Simulation summary

r²SCAN gives triclinic Ni<sub>4</sub>Co<sub>2</sub>Fe<sub>6</sub>Mn<sub>3</sub> (space group No. 2) (remark: doubtful) an energy of mixing from MnFe2Co2 and MnFe2Ni2 in the R-3m structure of 4.965 meV/atom.